[harmonic transition-state theory on RPBE//rev-vdW-DF2] loss of one H atom from adsorbed CH2CHCCH2 to the Ru(10-15) surface, leaving CH2CCHCH* and H*: log10 of the forward rate constant in s⁻¹ (200 °C) = 8.4, log10 of the forward rate constant in s⁻¹ (300 °C) = 9.2, log10 of the forward rate constant in s⁻¹ (400 °C) = 9.8, log10 of the backward rate constant in s⁻¹ (300 °C, per site at unit coverages) = 6.7
[harmonic transition-state theory on r2SCAN+rVV10//rev-vdW-DF2] reaction TiF* + H* → Ti* + HF* on Al-terminated γ-TiAl(110) (remark: the same calculation in rev-vdW-DF2 missed its lab check on barriers; the energy of spin polarization is rev-vdW-DF2's; the saddle is only one stage's, and another may be higher; DFT didn't follow the whole path; the slab's lower magnetic state isn't used): log10 of the forward rate constant in s⁻¹ (200 °C, per site at unit coverages) = -16.0, log10 of the forward rate constant in s⁻¹ (300 °C, per site at unit coverages) = -10.9, log10 of the forward rate constant in s⁻¹ (400 °C, per site at unit coverages) = -7.3, log10 of the backward rate constant in s⁻¹ (300 °C, per site at unit coverages) = 12.3
[harmonic transition-state theory on r2SCAN+rVV10//rev-vdW-DF2] the reaction SiHF3* → SiF3* + H* on Si/Ti-terminated C54-TiSi2(131) (axes a < b < c) (remark: the same calculation in rev-vdW-DF2 missed its lab check on barriers; no saddle, as the path falls straight to the products): log10 of the forward rate constant in s⁻¹ (200 °C) = 12.5, log10 of the forward rate constant in s⁻¹ (300 °C) = 12.5, log10 of the forward rate constant in s⁻¹ (400 °C) = 12.5, log10 of the backward rate constant in s⁻¹ (300 °C, per site at unit coverages) = 10.0, log10 of the reaction probability per collision from the gas (300 °C) = 0.0
[harmonic transition-state theory on RPBE//rev-vdW-DF2] the reaction MoO(NH3)Cl4* → MoOCl4* + NH3* on Mo/N-terminated β-Mo2N(001) (remark: only an estimate, as no saddle converged; further bonds break past the saddle): log10 of the forward rate constant in s⁻¹ (200 °C) = 12.1, log10 of the forward rate constant in s⁻¹ (300 °C) = 12.6, log10 of the forward rate constant in s⁻¹ (400 °C) = 13.0
[harmonic transition-state theory on r2SCAN+rVV10//rev-vdW-DF2] reaction Cu(hfac)(vtms)* → Cu(CF3C(O)CC(CF3)O)(vtms)* + H* on Al-terminated θ-CuAl2(001), hfac: hexafluoroacetylacetonate, vtms: vinyltrimethylsilane, SiC5H12 (remark: the same calculation in rev-vdW-DF2 missed its lab check on barriers; it probably has a faster way to split): log10 of the forward rate constant in s⁻¹ (200 °C) = -3.2, log10 of the forward rate constant in s⁻¹ (300 °C) = -0.4, log10 of the forward rate constant in s⁻¹ (400 °C) = 1.6, log10 of the backward rate constant in s⁻¹ (300 °C, per site at unit coverages) = 3.0, log10 of the reaction probability per collision from the gas (300 °C) = 0.0
[harmonic transition-state theory on optB88-vdW//rev-vdW-DF2] loss of one Cl atom from adsorbed Al(CH3)3Cl to the Co(0001) surface, leaving Al(CH3)3* and Cl* (remark: the same calculation in rev-vdW-DF2 missed its lab check on barriers; a bond is so stretched that an adsorbate may be little more than its pieces; only an estimate, as no saddle converged; a reactant or product has no intact minimum): log10 of the forward rate constant in s⁻¹ (200 °C) = 10.0, log10 of the forward rate constant in s⁻¹ (300 °C) = 10.4, log10 of the forward rate constant in s⁻¹ (400 °C) = 10.6
[harmonic transition-state theory on RPBE//rev-vdW-DF2] the reaction MoO2F2* + Si(CH3)3* → MoO2F* + SiF(CH3)3* on Mo(110) (remark: a lower minimum lies just before the saddle; only an estimate, as no saddle converged; further bonds break past the saddle): log10 of the forward rate constant in s⁻¹ (200 °C, per site at unit coverages) = -4.9, log10 of the forward rate constant in s⁻¹ (300 °C, per site at unit coverages) = -1.6, log10 of the forward rate constant in s⁻¹ (400 °C, per site at unit coverages) = 0.7
[harmonic transition-state theory on RPBE//rev-vdW-DF2] the reaction SiHOH* → OH* + SiH* on Si-terminated tetragonal MoSi2(112): log10 of the forward rate constant in s⁻¹ (200 °C) = 8.3, log10 of the forward rate constant in s⁻¹ (300 °C) = 9.0, log10 of the forward rate constant in s⁻¹ (400 °C) = 9.6
[harmonic transition-state theory on RPBE//rev-vdW-DF2] reaction Ir(EtCp)(chd)* + O* → Ir(cyclo[CH2CHCHCHCHCH])(EtCp)* + OH* on Ir(111), chd: 1,3-cyclohexadiene: log10 of the forward rate constant in s⁻¹ (200 °C, per site at unit coverages) = 5.7, log10 of the forward rate constant in s⁻¹ (300 °C, per site at unit coverages) = 7.2, log10 of the forward rate constant in s⁻¹ (400 °C, per site at unit coverages) = 8.2, log10 of the backward rate constant in s⁻¹ (300 °C, per site at unit coverages) = -3.7
[harmonic transition-state theory on optB88-vdW//rev-vdW-DF2] loss of one H atom from adsorbed CH3C(CH3)OH to the Ni(111) surface, leaving CH3C(CH3)O* and H* (remark: the same calculation in rev-vdW-DF2 missed its lab check on barriers): log10 of the forward rate constant in s⁻¹ (200 °C) = 7.7, log10 of the forward rate constant in s⁻¹ (300 °C) = 8.6, log10 of the forward rate constant in s⁻¹ (400 °C) = 9.3, log10 of the backward rate constant in s⁻¹ (300 °C, per site at unit coverages) = 3.1
[harmonic transition-state theory on r2SCAN+rVV10//rev-vdW-DF2] the reaction Rh(CH3C(O)CHC(CH2)O)(C2H4)2* → Rh(C2H4)2* + CH3C(O)CHC(CH2)O* on Rh(211) (remark: the same calculation in rev-vdW-DF2 missed its lab check on barriers; the slab's lower magnetic state isn't used): log10 of the forward rate constant in s⁻¹ (200 °C) = 4.1, log10 of the forward rate constant in s⁻¹ (300 °C) = 5.7, log10 of the forward rate constant in s⁻¹ (400 °C) = 6.9
[harmonic transition-state theory on RPBE//rev-vdW-DF2] reaction Co(acac)3* + H* → Co(acac)2* + Hacac* on Si-terminated CoSi2(111), Hacac: acetylacetone (enol), acac: acetylacetonate (remark: the path may rise further; only an estimate, as no saddle converged): log10 of the forward rate constant in s⁻¹ (200 °C, per site at unit coverages) = 10.3, log10 of the forward rate constant in s⁻¹ (300 °C, per site at unit coverages) = 11.1, log10 of the forward rate constant in s⁻¹ (400 °C, per site at unit coverages) = 11.5, log10 of the backward rate constant in s⁻¹ (300 °C, per site at unit coverages) = 12.7
[harmonic transition-state theory on rev-vdW-DF2] reaction Ti(C2H4)CpCl2* → TiCpCl2* + C2H4* on Al-terminated Al3Ti(110) (remark: this method missed its lab check on barriers): log10 of the forward rate constant in s⁻¹ (200 °C) = 7.4, log10 of the forward rate constant in s⁻¹ (300 °C) = 8.7, log10 of the forward rate constant in s⁻¹ (400 °C) = 9.5, log10 of the backward rate constant in s⁻¹ (300 °C, per site at unit coverages) = 4.0
[harmonic transition-state theory on rev-vdW-DF2] scission of surface-bound CHCCH into surface-bound CHC and CH on W(110) (remark: this method missed its lab check on barriers): log10 of the forward rate constant in s⁻¹ (200 °C) = 9.4, log10 of the forward rate constant in s⁻¹ (300 °C) = 10.0, log10 of the forward rate constant in s⁻¹ (400 °C) = 10.5, log10 of the backward rate constant in s⁻¹ (300 °C, per site at unit coverages) = -0.5
[harmonic transition-state theory on RPBE//rev-vdW-DF2] reaction of adsorbed Ta(CH3O)(NH) with adsorbed H to form adsorbed Ta(NH) and CH3OH on the N-terminated (10-11) surface of ε-TaN (remark: only an estimate, as no saddle converged): log10 of the forward rate constant in s⁻¹ (200 °C, per site at unit coverages) = -16.1, log10 of the forward rate constant in s⁻¹ (300 °C, per site at unit coverages) = -10.9, log10 of the forward rate constant in s⁻¹ (400 °C, per site at unit coverages) = -7.2, log10 of the backward rate constant in s⁻¹ (300 °C, per site at unit coverages) = 10.0
[harmonic transition-state theory on optB88-vdW//rev-vdW-DF2] surface reaction cyclo[C(CHCH3)CHCHCHCH](ads) → cyclo[C(CCH3)CHCHCHCH](ads) + H(ads) on NiAl(110) with mixed Al/Ni termination (remark: the same calculation in rev-vdW-DF2 missed its lab check on barriers): log10 of the forward rate constant in s⁻¹ (200 °C) = 2.7, log10 of the forward rate constant in s⁻¹ (300 °C) = 4.6, log10 of the forward rate constant in s⁻¹ (400 °C) = 5.9, log10 of the backward rate constant in s⁻¹ (300 °C, per site at unit coverages) = 8.2, log10 of the reaction probability per collision from the gas (300 °C) = -3.2
[harmonic transition-state theory on RPBE//rev-vdW-DF2] elementary step SiCl2SiCl3* + * → SiCl3* + SiCl2* on Si-terminated NiSi2(111) (remark: further bonds break past the saddle): log10 of the forward rate constant in s⁻¹ (200 °C) = 3.4, log10 of the forward rate constant in s⁻¹ (300 °C) = 5.0, log10 of the forward rate constant in s⁻¹ (400 °C) = 6.2, log10 of the backward rate constant in s⁻¹ (300 °C, per site at unit coverages) = 3.4
[harmonic transition-state theory on rev-vdW-DF2] IrH(PF3)(a) → IrH(a) + PF3(a), IrAl(110), Al/Ir termination (remark: this method missed its lab check on barriers; only an estimate, as no saddle converged): log10 of the forward rate constant in s⁻¹ (200 °C) = 1.2, log10 of the forward rate constant in s⁻¹ (300 °C) = 3.2, log10 of the forward rate constant in s⁻¹ (400 °C) = 4.5, log10 of the backward rate constant in s⁻¹ (300 °C, per site at unit coverages) = 6.1
[harmonic transition-state theory on RPBE//rev-vdW-DF2] cyclo[CH2CH2CH2CH2CH2CH2CH2CH2]* → cyclo[CH2CH2CH2CH2CH2CH2CH2CH]* + H* on Si-terminated PtSi(011) (b < a < c) (remark: the reactant is unbound in this method, so this means little): log10 of the forward rate constant in s⁻¹ (200 °C) = -1.8, log10 of the forward rate constant in s⁻¹ (300 °C) = 0.7, log10 of the forward rate constant in s⁻¹ (400 °C) = 2.4
[harmonic transition-state theory on rev-vdW-DF2] the reaction cyclo[CH(SiH)CHCHCHCH]* → cyclo[CH(Si)CHCHCHCH]* + H* on Si-terminated TaSi2(10-12) (remark: this method missed its lab check on barriers): log10 of the forward rate constant in s⁻¹ (200 °C) = 13.0, log10 of the forward rate constant in s⁻¹ (300 °C) = 13.0, log10 of the forward rate constant in s⁻¹ (400 °C) = 13.1, log10 of the backward rate constant in s⁻¹ (300 °C, per site at unit coverages) = 11.0
[harmonic transition-state theory on rev-vdW-DF2] *CH3NH2 → *CH2NH2 + *H on the Al/Co-terminated CoAl(110) facet (remark: this method missed its lab check on barriers): log10 of the forward rate constant in s⁻¹ (200 °C) = 5.8, log10 of the forward rate constant in s⁻¹ (300 °C) = 6.9, log10 of the forward rate constant in s⁻¹ (400 °C) = 7.8, log10 of the backward rate constant in s⁻¹ (300 °C, per site at unit coverages) = 4.3, log10 of the reaction probability per collision from the gas (300 °C) = -0.9
[harmonic transition-state theory on RPBE//rev-vdW-DF2] *CH2NH → *CH2N + *H on the Al/Rh-terminated RhAl(110) facet: log10 of the forward rate constant in s⁻¹ (200 °C) = 5.2, log10 of the forward rate constant in s⁻¹ (300 °C) = 6.6, log10 of the forward rate constant in s⁻¹ (400 °C) = 7.7, log10 of the backward rate constant in s⁻¹ (300 °C, per site at unit coverages) = 2.7, log10 of the reaction probability per collision from the gas (300 °C) = -6.9
[harmonic transition-state theory on rev-vdW-DF2] loss of one H atom from adsorbed C2H4 to the Cu(111) surface, leaving CH2CH* and H* (remark: this method missed its lab check on barriers): log10 of the forward rate constant in s⁻¹ (200 °C) = -0.5, log10 of the forward rate constant in s⁻¹ (300 °C) = 1.8, log10 of the forward rate constant in s⁻¹ (400 °C) = 3.4, log10 of the backward rate constant in s⁻¹ (300 °C, per site at unit coverages) = 7.2, log10 of the reaction probability per collision from the gas (300 °C) = -10.4
[harmonic transition-state theory on RPBE//rev-vdW-DF2] elementary step CH3CHC* + * → CH2CHC* + H* on Al3Ta(110) with Al termination: log10 of the forward rate constant in s⁻¹ (200 °C) = -1.0, log10 of the forward rate constant in s⁻¹ (300 °C) = 1.4, log10 of the forward rate constant in s⁻¹ (400 °C) = 3.2, log10 of the backward rate constant in s⁻¹ (300 °C, per site at unit coverages) = 7.9
[harmonic transition-state theory on optB88-vdW//rev-vdW-DF2] reaction AlH(EtCp)* → Al(EtCp)* + H* on Al-terminated RuAl(100) (remark: the same calculation in rev-vdW-DF2 missed its lab check on barriers): log10 of the forward rate constant in s⁻¹ (200 °C) = 7.1, log10 of the forward rate constant in s⁻¹ (300 °C) = 8.2, log10 of the forward rate constant in s⁻¹ (400 °C) = 9.1, log10 of the backward rate constant in s⁻¹ (300 °C, per site at unit coverages) = 13.1
[harmonic transition-state theory on RPBE//rev-vdW-DF2] *CHNH → *CNH + *H on the Ni/Si-terminated NiSi(111) facet: log10 of the forward rate constant in s⁻¹ (200 °C) = -1.7, log10 of the forward rate constant in s⁻¹ (300 °C) = 1.0, log10 of the forward rate constant in s⁻¹ (400 °C) = 2.9, log10 of the backward rate constant in s⁻¹ (300 °C, per site at unit coverages) = 2.6
[harmonic transition-state theory on rev-vdW-DF2] Ti(C6H6)(NH3)(a) → Ti(C6H6)(a) + NH3(a), TiN(100), N/Ti termination (remark: this method missed its lab check on barriers; the saddle has no imaginary mode on a rigid slab): log10 of the forward rate constant in s⁻¹ (200 °C) = 9.6, log10 of the forward rate constant in s⁻¹ (300 °C) = 10.1, log10 of the forward rate constant in s⁻¹ (400 °C) = 10.5, log10 of the backward rate constant in s⁻¹ (300 °C, per site at unit coverages) = 10.3
[harmonic transition-state theory on RPBE//rev-vdW-DF2] elementary step CCCCC* → CCCC* + C* on NbSi2(10-12) with Si termination (remark: the surface itself rearranges): log10 of the forward rate constant in s⁻¹ (200 °C) = -2.2, log10 of the forward rate constant in s⁻¹ (300 °C) = 0.4, log10 of the forward rate constant in s⁻¹ (400 °C) = 2.2, log10 of the backward rate constant in s⁻¹ (300 °C, per site at unit coverages) = -2.4
[harmonic transition-state theory on r2SCAN+rVV10//rev-vdW-DF2] O2(a) → 2 O(a) on IrSi(011) (Si termination, b < a < c) (remark: the same calculation in rev-vdW-DF2 missed its lab check on barriers; it probably has a faster way to split): log10 of the forward rate constant in s⁻¹ (200 °C) = 12.6, log10 of the forward rate constant in s⁻¹ (300 °C) = 12.7, log10 of the forward rate constant in s⁻¹ (400 °C) = 12.8, log10 of the backward rate constant in s⁻¹ (300 °C, per site at unit coverages) = -9.2, log10 of the reaction probability per collision from the gas (300 °C) = 0.0
[harmonic transition-state theory on optB88-vdW//rev-vdW-DF2] the reaction Si3H8* + I* → SiH3SiH2SiH2* + HI* on Si-terminated Mo3Si(110) (remark: the same calculation in rev-vdW-DF2 missed its lab check on barriers): log10 of the forward rate constant in s⁻¹ (200 °C, per site at unit coverages) = 0.2, log10 of the forward rate constant in s⁻¹ (300 °C, per site at unit coverages) = 2.3, log10 of the forward rate constant in s⁻¹ (400 °C, per site at unit coverages) = 3.9
[harmonic transition-state theory on optB88-vdW//rev-vdW-DF2] reaction Ni(iPr-dad)2* → Ni(CH3CH(CH2)NCHCHNCH(CH3)CH3)(iPr-dad)* + H* on Ni-terminated δ-Ni2Si(100) (axes b < a < c), iPr-dad: 1,4-diisopropyl-1,4-diazabutadiene (remark: the same calculation in rev-vdW-DF2 missed its lab check on barriers; the barrier may be too low, as DFT didn't follow the whole path): log10 of the forward rate constant in s⁻¹ (200 °C) = 2.7, log10 of the forward rate constant in s⁻¹ (300 °C) = 4.4, log10 of the forward rate constant in s⁻¹ (400 °C) = 5.7, log10 of the backward rate constant in s⁻¹ (300 °C, per site at unit coverages) = -2.2, log10 of the reaction probability per collision from the gas (300 °C) = 0.0
[harmonic transition-state theory on rev-vdW-DF2] decomposition of SiH2Cl2* to SiHCl2* + H* over Co/Si-terminated CoSi(100) in the presence of preadsorbed atomic chlorine (8.5 atoms/nm²), surface cell area 1.17 nm² (remark: this method missed its lab check on clean surfaces' barriers; the surface itself rearranges; it may split as it lands; getting through the layer probably has a higher barrier): log10 of the forward rate constant in s⁻¹ (200 °C) = 0.3, log10 of the forward rate constant in s⁻¹ (300 °C) = 2.2, log10 of the forward rate constant in s⁻¹ (400 °C) = 3.6